With PET-MAD-S 1.6+D3(BJ) (machine-learned potential), we obtain for tsumoite (BiTe) (under biaxial strain of -3% in the (0001) plane, other dimensions fixed) an energy relative to the unstrained cell of 16.29 meV/atom and a mean in-plane stress, positive in tension of -2.660 GPa.